{"formula": "amorphous In2O3", "case": "In atom (bonded to 5 O at 2.10 to 2.20 Å), pristine structure from quench run 7", "xc": "LAK on r2SCAN geometries", "remark": "such values missed their lab check, which had only other elements; a learned potential made the glass", "¹¹⁵In quadrupolar coupling constant C_Q [MHz]": 151}
{"formula": "amorphous multicomponent oxide with In, Ga and Zn cations in a mole ratio of 5:1:6", "case": "In atom (bonded to 4 O; to 5 O without the defect; 2.48 Å from the defect) at an O vacancy (charge +2; the missing O was bonded to 3 In and 1 Ga; nearest metals In at 2.4 Å, In at 2.5 Å, Ga at 2.6 Å, In at 2.8 Å and Zn at 3.4 Å)", "xc": "HSE06 on r2SCAN geometries", "remark": "such values missed their lab check, which had only other elements; a learned potential made the glass", "¹¹⁵In quadrupolar coupling constant C_Q [MHz]": -230}
{"formula": "amorphous multicomponent oxide with In, Ga and Zn cations in a mole ratio of 10:1:1", "case": "In atom (bonded to 5 O at 2.12 to 2.25 Å), pristine structure from quench run 5", "xc": "r2SCAN with semicore states", "remark": "such values missed their lab check, which had only other elements; a learned potential made the glass", "¹¹⁵In quadrupolar coupling constant C_Q [MHz]": -143}
{"formula": "amorphous multicomponent oxide with In, Ga and Zn cations in a mole ratio of 4:1:1", "case": "In atom (neighbours O at 2.04, 2.09, 2.11, 2.21 and 2.38 Å; nearest metal Zn at 3.13 Å; 2.57 Å from the defect) at interstitial H (charge +1; as a hydroxyl; nearest metals In at 2.6 Å, In at 2.7 Å, In at 2.7 Å, In at 3.0 Å and In at 3.1 Å)", "xc": "DFT-r2SCAN", "remark": "such values missed their lab check, which had only other elements; a learned potential made the glass", "¹¹⁵In quadrupolar coupling constant C_Q [MHz]": 349, "electric-field-gradient (EFG) asymmetry η": 0.74}
{"formula": "amorphous In-Zn oxide (In:Zn = 1:3)", "case": "In atom (bonded to 5 O; to 6 O without the defect; 2.66 Å from the defect) at interstitial H (charge -1; as a hydroxyl; nearest metals Zn at 2.5 Å, In at 2.5 Å, Zn at 2.6 Å, In at 2.7 Å and Zn at 2.7 Å)", "xc": "LAK on r2SCAN geometries", "remark": "such values missed their lab check, which had only other elements; a learned potential made the glass; it may ionize in a larger cell; metals trap two of the electrons, and in HSE06 such forms are almost never as stable as charge +1", "¹¹⁵In quadrupolar coupling constant C_Q [MHz]": -271}
{"formula": "amorphous In-Ga oxide (In:Ga = 2:1)", "case": "In atom (with a share of the trapped electrons; neighbours O at 2.14, 2.15, 2.24, 2.37 and 2.50 Å; nearest metal In at 2.77 Å; 2.98 Å from the defect) at interstitial H (charge -1; as a hydroxyl; nearest metals Ga at 2.4 Å, In at 2.7 Å, In at 2.8 Å, Ga at 2.8 Å and In at 3.0 Å)", "xc": "LAK on r2SCAN geometries", "remark": "such values missed their lab check, which had only other elements; a learned potential made the glass; it may ionize in a larger cell; metals trap two of the electrons, and in HSE06 such forms are almost never as stable as charge +1", "¹¹⁵In quadrupolar coupling constant C_Q [MHz]": -234, "electric-field-gradient (EFG) asymmetry η": 0.16}
{"formula": "amorphous multicomponent oxide with In, Ga and Zn cations in a mole ratio of 5:1:3", "case": "In atom (bonded to 5 O and 1 H; to 6 O without the defect; 2.03 Å from the defect) at an O vacancy holding one H (charge -1; as H on metal; the missing O was bonded to 4 In; nearest metals In at 1.8 Å, In at 1.9 Å, In at 2.1 Å, In at 2.8 Å and Ga at 3.7 Å)", "xc": "HSE06 on r2SCAN geometries", "remark": "such values missed their lab check, which had only other elements; a learned potential made the glass; it may ionize in a larger cell; metals trap two of the electrons, and in HSE06 such forms are almost never as stable as charge +1", "¹¹⁵In quadrupolar coupling constant C_Q [MHz]": -166}
{"formula": "amorphous multicomponent oxide with In, Ga and Zn cations in a mole ratio of 3:2:1", "case": "In atom (with a share of the trapped electrons; neighbours O at 2.19, 2.25, 2.27 and 2.27 Å; nearest metal In at 2.98 Å; 2.76 Å from the defect) at interstitial H (charge -1; as a hydroxyl; nearest metals Ga at 2.5 Å, Ga at 2.6 Å, Ga at 2.6 Å, In at 2.8 Å and In at 2.8 Å)", "xc": "DFT-r2SCAN", "remark": "such values missed their lab check, which had only other elements; a learned potential made the glass; it may ionize in a larger cell; metals trap two of the electrons, and in HSE06 such forms are almost never as stable as charge +1; includes a lasting rearrangement of the glass; the sign means little, as η is near 1", "¹¹⁵In quadrupolar coupling constant C_Q [MHz]": 132, "electric-field-gradient (EFG) asymmetry η": 0.93}